Calculated properties

Calculations on a Mn<sub>Ga</sub> center in gallium aluminum nitride (GaAl<sub>7</sub>N<sub>8</sub>) [Cm] (ordered phase of the alloy) with HSE (remark: this method missed its lab check) yield a highest stable defect charge state of 2 e and a lowest thermodynamically stable charge state of -1 e. With RPBE//r2SCAN+rVV10, we obtain for the reaction AsH2* → AsH* + H* (decomposition of an adsorbed fragment; the group's H moves to a surface P atom that is three or more bonds from its site, and its As atom bonds to a surface P atom that is three or more bonds from its site) at two bonded surface atoms (Ga-AsH2 and P-H) on otherwise clean GaP(110) (1.25 nm² cell) (remark: not checked against measurements) a total-energy change on reaction of 1.41 eV. With GGA-PBEsol, we obtain for a perovskite CaTiO<sub>3</sub>/CaZrO<sub>3</sub> (111) superlattice (stress-free P21/c phase, 1/1 cation-plane repeat, referred to the pseudocubic cell with a ≤ b ≤ c) (remark: the same calculation in r2SCAN+rVV10 missed its lab check) an ω<sub>soft</sub> (E ∥ a) of 113 1/cm, a b-axis soft-mode frequency of 180 1/cm, a soft-mode frequency along the c axis of 180 1/cm, a relative contribution of the soft mode to the lattice dielectric constant along a of 0.34, a fractional soft-mode contribution to ε<sub>ion</sub> along b of 0.34 and a fractional soft-mode contribution to ε<sub>ion</sub> along c of 0.34. Calculations on an Ir<sub>C</sub> center in C (carbon) [Fd-3m] (charge 0, spin 1/2, about C3v symmetry, nucleus: Ir with 12 C at 1.84 to 2.58 Å, part of the defect and with the most spin) with PBEsol on HSE06 geometries yield a net spin within the atom's Voronoi cell of 0.266 electrons. With RPBE ΔSCF on r2SCAN+rVV10 geometries, we obtain for a C atom (bonded to 3 H and C; one of 3 alike) of intact adsorbed dicobalt hexacarbonyl tert-butylacetylene on bare Rh(111) (coverage 1.01 per nm²) (remark: its lab check passed, but had no case like this; partly dissociated, with a bond stretched by over 18%; at best metastable, as a reacted form is lower; a charge-transfer final state, so the main line may lie higher) a C 1s core-level binding energy (CLBE, Fermi-level reference, aligned to one measured peak) of 284.11 eV. With PBE0-D3(BJ) on r2SCAN+rVV10 geometries, we obtain for the reaction Al-O + H2 → Al-H + H-O of one molecule with one Al-O bond in a-HfAl<sub>2</sub>O<sub>5</sub> (at a typical 1.82 Å bond making Al–O–Al angles of 98° and 132°, target Al bonded to 5 O, leaving O to 3 Al) (remark: not checked against measurements; a learned potential made the glass; other bonds change too; the search is unsure in glasses with a metal) an energy of the pre-reaction complex relative to the gas-phase molecule and the bare glass of 1.00 eV. Calculations on a Ni<sub>i</sub> center in alpha-aluminum oxide [R-3c] (charge +2, spin 1, about S6 symmetry, nucleus: O with 4 Al at 1.90 to 2.08 Å and 1 Ni at 1.97 Å, 1.97 Å from the atom with the most spin, mean of 6 alike) with HSE yield a N<sub>p</sub>↑ − N<sub>p</sub>↓ in the atom's PAW sphere of 0.052 electrons. Calculations on an O atom (bonded to 2 Al at 1.70 to 1.81 Å with an angle of 156°; 4.7 Å from the defect's centre; 3.7 Å into the amorphous Al2O3 from the other interface) at an O vacancy (charge 0; 5.2 Å into the amorphous Al2O3 from the interface) in a stack of amorphous Al2O3 on amorphous InGa3Zn2O8 with r2SCAN ΔSCF on HSE06 geometries (remark: atoms' shifts narrowly missed their lab check; one small model of the interface) yield an O 1s core-level shift relative to the same atom in the defect-free structure of -0.01 eV. With r2SCAN+rVV10 on r2SCAN geometries, we obtain for one impact of a neutral 50 eV Ar atom on amorphous SiO<sub>2</sub> with 1.4 free OH groups per nm² (polar angle 75° from the surface normal, flight line 1.09 Å from O 0.7 Å down from the top and 0.87 Å from Si 1.7 Å down from the top, slab temperature 0 K, taken at the force maximum on the projectile) (remark: not checked against measurements; one trajectory, not a mean; a learned potential made the glass) an E<sub>pot</sub> relative to the resting slab plus the isolated projectile of 18.86 eV. Calculations on a bilayer of PtSSe (Se-Pt-S from the bottom) on GaS sliding from AbbA BcA to AbbA CaB stacking (sites lettered from the bottom, anions in capitals, strained to a common lattice) with r2SCAN+rVV10 (remark: not checked against measurements) yield an interlayer binding energy (in AbbA CaB stacking) of 16.49 meV/Å², a sliding barrier out of AbbA CaB stacking of 17.36 meV per unit cell, a sliding barrier per area (out of AbbA CaB stacking) of 1.554 meV/Å² and an energy barrier for interlayer sliding away from AbbA BcA stacking of 11.62 meV per unit cell. With r2SCAN+rVV10, we obtain for the reaction Si-C + CH3OH → Si-OCH3 + H-C of one molecule with one Si-C bond in Si<sub>32</sub>C<sub>16</sub>O<sub>48</sub>H<sub>32</sub> model of organosilicate glass (SiCOH) in which one bridge in four is CH<sub>2</sub> (attack at the Si of one SiO2C2 unit, 1.86 Å bond taken as typical, leaving C attached to 2 H and 2 Si at 108°, 110° and 118° to this bond) (remark: the glass is a bond-switching model) a zero-point energy correction to the pre-reaction complex energy (relative to the free gas and the empty glass) of 0.04 eV, a ΔZPE‡ relative to the separated gas molecule and glass host of -0.08 eV and a ΔZPE of reaction (vs. free molecule + bare glass) of 0.06 eV. Calculations on an S atom (bonded to 3 Mo at 2.39 Å; 3.1 Å from the defect's centre; 1.5 Å into the monolayer MoS2 from the interface) at an O dangling bond (backed by two Al) (charge -1; 1.1 Å into the amorphous Al2O3 from the interface) in a stack of a-Al<sub>2</sub>O<sub>3</sub> on monolayer MoS<sub>2</sub> with PBEsol ΔSCF on HSE06+D3(BJ) geometries (remark: atoms' shifts narrowly missed their lab check; one small model of the interface; includes a wider rearrangement of the stack) yield a ΔE<sub>B</sub>(S 2p) relative to the mean defect-free monolayer MoS<sub>2</sub> line of -0.27 eV, an initial-state part of the S 2p shift (relative to the mean line inside the monolayer MoS2 without the defect) of -0.30 eV and a final-state (screening) part of the S 2p shift (relative to the mean line inside the monolayer MoS2 without the defect) of 0.03 eV. Calculations on an ordered monolayer of the phosphonic acid C6H7O3P (R-PO(OH)2 → RPO3H* + ½ H2, R = phenyl) on bare TiC(100) surface with optB88-vdW on rev-vdW-DF2 geometries (remark: not checked against measurements; a small difference, which magnifies errors) yield a ΔE<sub>rxn</sub> per additional molecule for a coverage change from 3.06 to 3.57 nm⁻² (exothermic if negative) of -3.3 eV and a ΔE<sub>rxn</sub> per additional molecule for a coverage change from 3.57 to 4.29 nm⁻² (exothermic if negative) of -2.2 eV. Calculations on an extra Co atom in phosphosilicate glass with one P to eight Si (charge 0, mean over cells' lowest sites) with HSE06 on r2SCAN geometries (remark: not checked against measurements; the glass is a bond-switching model) yield a solution energy relative to an isolated Co atom of -1.67 eV. With r2SCAN with half a core hole, we obtain for an O atom (neighbours Ga at 1.84 Å (which has 4 O), Ga at 1.85 Å (4 O), Zn at 2.10 Å (4 O)) in Ga-Zn-O in the amorphous phase (Ga:Zn at. ratio 5:1) (melt-quench model no. 2, without defects, 1 eV smearing, energy calibration from the experimental ZnO peak position) (remark: such values missed their lab check; a learned potential made the glass) an onset energy of the oxygen K-edge NEXAFS spectrum at the 0.25 Mb level of 532.73 eV, an absorption-weighted mean photon energy ⟨E⟩ at the O K edge from 528 to 548 eV of 539.05 eV, a photon energy of the 1st of 3 absorption maxima at the oxygen K edge of 535.0 eV, an O K-edge NEXAFS peak energy (2nd peak out of 3) of 537.5 eV and an O K-edge absorption peak energy (3rd of 3 peaks) of 543.2 eV. With optB88-vdW//rev-vdW-DF2, we obtain for CH<sub>3</sub>CH<sub>2</sub>CH<sub>2</sub>(ads) → CH<sub>3</sub>CHCH<sub>2</sub>(ads) + H(ads) on Al-terminated NiAl(100) (remark: not checked against measurements) a reaction energy E<sub>rxn</sub>, non-interacting separate adsorbates of -0.43 eV. Calculations on a nearest-neighbor Ti<sub>Mg</sub>–Sc<sub>Mg</sub> pair in MgO (magnesia) (charge 0, spin 3/2, about C2v symmetry, nucleus: Sc with 6 O at 2.12 to 2.22 Å, part of the defect, 2.71 Å from the atom with the most spin) with PBEsol on HSE06 geometries (remark: transition-metal guests' couplings missed their lab check; the orbital term is left out, and may be large) yield a Fermi contact hyperfine coupling of ⁴⁵Sc of -6.26 MHz and a ⁴⁵Sc dipolar hyperfine coupling constant T (A<sub>∥</sub> = a<sub>iso</sub> + 2T) of 5.79 MHz. With ωB97X-D3(BJ), we obtain for the reactant complex of the gas-phase reaction Hf(CH3O)(MeCp)2(CH3) + HOSiH2OSiH2OH → Hf(OSiH2OSiH2OH)(MeCp)2(CH3) + CH3OH (singlet; path: proton relay through the neighboring OH; second reactant: a molecular model of a pair of neighbouring silanols; surface modeled: silica) a S<sub>rel</sub> (298 K, 1 bar, separated reactants as zero) of -215.6 J/(mol K) and a sum of Hirshfeld atomic charges Σq over the fragment from reactant 1 of 0.18 e. With ωB97M-V/SMD//B3LYP-D4, we obtain for the first transition state in the aqueous cleavage of the Ge-Se bond of GeH2(OH)-SeGeH3 (a cluster model of GeSe) by acid hydrolysis with H3O⁺ (3 further explicit waters, etchant at 1 mol/L, associative path; at this point: 4 H transfers) a Ge-Se Wiberg bond order (bond to the leaving group) of 0.78, an IAO atomic charge at the Ge centre of 0.93 e and an IAO charge on the leaving Se of 0.11 e. Calculations on W (tungsten) [Pm-3n] (A15, [010](001) shear, all other σ<sub>ij</sub> = 0) with r²SCAN yield an elastic strain energy per atom at a shear strain of 1.4% of 1.1 meV/atom, an elastic strain energy per atom at a shear strain of 3.5% of 6.6 meV/atom, an elastic strain energy per atom at a shear strain of 7% of 26.4 meV/atom, an elastic strain energy per atom at a shear strain of 10.5% of 59.3 meV/atom, an elastic strain energy per atom at a shear strain of 14% of 105.5 meV/atom and an elastic strain energy per atom at a shear strain of 17.5% of 164.1 meV/atom. With r²SCAN, we obtain for an O atom (bonded to 2 In and 2 Ga at 1.94 to 2.29 Å) in amorphous In-Ga-Zn oxide (In:Ga:Zn = 3:2:1) (defect-free, quenched sample 7) (remark: such values missed their lab check; a learned potential made the glass) a ¹⁷O quadrupole coupling constant (C_Q) of -2.89 MHz and an asymmetry parameter of the nuclear quadrupole interaction of 0.50. With RPBE + harmonic transition-state theory on rescaled rev-vdW-DF2 geometries and vibrations, we obtain for penetration of atomic fluorine into the silicon-terminated (110) surface of Mo<sub>3</sub>Si (10.3 fluorine adatoms per square nanometer (7 per cell), all left on the surface but the most weakly bound, which moves from its best buried site no deeper than 2.15 Å to its best site 2.15 to 4.3 Å deep) (remark: not checked against measurements) a log₁₀[k(200 °C)/s⁻¹] of 13.0, a log₁₀[k(300 °C)/s⁻¹] of 13.0 and a log₁₀[k(400 °C)/s⁻¹] of 13.0. With r2SCAN+rVV10, we obtain for wz-AlN containing Mg and Hf at overall cation-site fractions of 12.5% and 12.5%, with both dopants limited to every other (0001) cation layer (stress-free conditions, Al<sub>36</sub>Mg<sub>6</sub>Hf<sub>6</sub>N<sub>48</sub> computational cell, concerted polarization reversal of the whole cell via the layered hexagonal geometry) an anion switching displacement relative to the cations (mean) of 1.168 Å and an effective charge of an anion over its travel of -2.96 e. With r2SCAN on PBEsol geometries, we obtain for randomly placed Sc vacancies in Sc2Al [P63/mmc] (5.9 per 100 lattice sites, or 9% of the Sc sites) (remark: many defects may have changed form on relaxing) a density of states at the Fermi level of 0.90 states/(eV atom). With DLPNO-CCSD(T)/CBS//B3LYP-D4 plus ωB97M-V/SMD solvation, we obtain for the silicon nitride wet-etch step in which aqueous H<sub>3</sub>O⁺ breaks the Si-N bond of the model cluster Si(NH<sub>2</sub>)<sub>3</sub>-NH<sub>2</sub> by acid hydrolysis (no added explicit waters, c(etchant) = 1 mol dm⁻³, via an associative pathway) (remark: this method missed its lab check; the change with temperature is unreliable; with so few waters the barrier may be far off; ωB97M-V's Si-N barriers are far below those from measured etch rates) a log10 of the per-bond transition state theory rate in s⁻¹ at 80 °C in 1 M etchant of 2.7 and a log10 of the per-bond transition state theory rate in s⁻¹ at 160 °C in 1 M etchant of 4.3. With r²SCAN, we obtain for the Ge-doped (10-13)[1-210] symmetric tilt GB in hcp Ru (one impurity atom per 0.67 nm²) (remark: not checked against measurements; the host has moments that may be an artifact) a FS segregation energy with the solute in its most stable site on either fracture surface, substitutional site in bulk Ru as zero (negative = bound) of -2.26 eV. Calculations on Nb at the coincidence interface of Ru(0001) with Ti-terminated TiN(111) (one solute atom per 1.01 nm², matched at 16:13 surface cells, rotated by 13.9°, TiN strained by 0.3% and 0.3%) with RPBE (remark: not checked against measurements; an idealized interface, with no sites tried inside the TiN) yield a segregation energy at the most stable site, relative to a substitutional site in bulk Ru (negative = favorable segregation) of -0.17 eV. Calculations on the band of the C-C stretch of CH3 bonded to C (mixed with the N-C stretch of CH3 bonded to N; the 2nd highest in wavenumber of 3 such; 2 modes per cell) at the reacting site after the step Hf(NEtMe)4 → Hf(NEtMe)3* + NEtMe* on bare β-Si3N4(0001) (1.5 nm² cell) with GGA-PBEsol (remark: not checked against measurements; the product may have lower forms; rough, from few k-points) yield an infrared band strength per cell, summed over the two in-plane axes of 32 km/mol. With BEEF-vdW on rev-vdW-DF2 geometries, we obtain for an ordered monolayer of the phosphonic acid C10H6F17O3P (R-PO(OH)2 → RPO3H* + ½ H2, R = 1H,1H,2H,2H-perfluorodecyl) on Co(0001) (clean surface) (surface density 2.72 molecules per nm², 1 in each cell) (remark: not checked against measurements; uncertain by about 0.2 μB) a change in the ferromagnetic slab's spin magnetic moment on monolayer formation of 0.1 μB per molecule. With rev-vdW-DF2, we obtain for adsorbed CO on Al-terminated Ni<sub>2</sub>Al<sub>3</sub>(10-11) (remark: this method missed its lab check on binding energies) a ΔG of adsorption at 200 °C and a pressure of 10 Pa, harmonic adsorbate model of -0.18 eV, a ΔG of adsorption at 300 °C and a pressure of 10 Pa, harmonic adsorbate model of 0.08 eV and a ΔG of adsorption at 400 °C and a pressure of 10 Pa, harmonic adsorbate model of 0.33 eV. With vdW-DF2, we obtain for the MoO<sub>2</sub>Cl<sub>2</sub> adsorption complex on clean Cu(110) (adsorbed without dissociation, 0.93/nm²) (remark: the same calculation in r2SCAN+rVV10 missed its lab check; partly dissociated, with a bond stretched by over 18%; at best metastable, as a reacted form is lower in r2SCAN+rVV10) an adsorption energy E<sub>ads</sub> (negative = exothermic) of -1.05 eV. Calculations on OCFO(ads) → CFO(ads) + O(ads) on the Ir(100) surface with r2SCAN+rVV10//rev-vdW-DF2 (remark: not checked against measurements) yield a reaction energy E<sub>rxn</sub>, non-interacting separate adsorbates of 0.03 eV.